First-principles data

Compound; Functional; Remark; Result
HfSiO₄(100) with a Nb(110) overlayer; r2SCAN+rVV10; this method failed its lab check; "reversible work per unit area to separate the interface into two free surfaces 1.66 J m-2; work of adhesion (capped at twice the metal surface energy) 1.66 J m-2; wetting angle θ 109 °"
orthorhombic ZnCl₂(100) on a trigonal SnS₂(0001) substrate; r2SCAN+rVV10; -; "work per unit area to separate the interface into two free surfaces 0.31 J m-2; shortest nearest-neighbour distance across the interface 2.48 angstrom; interfacial dipole energy 1.45 eV"
R-3m RbLuSe2(10-14) on P21/c La2SiO5(100); r2SCAN+rVV10; -; "work per unit area to separate the interface into two free surfaces 0.76 J m-2; shortest nearest-neighbour distance across the interface 2.09 angstrom; interfacial dipole energy 0.86 eV"
P63/mmc Cr2AlC(0001) on Fm-3m ScSe(100); r2SCAN+rVV10; -; "work per unit area to separate the interface into two free surfaces 2.54 J m-2; shortest nearest-neighbour distance across the interface 2.44 angstrom; contact potential difference Φ(film) − Φ(substrate) 1.62 eV"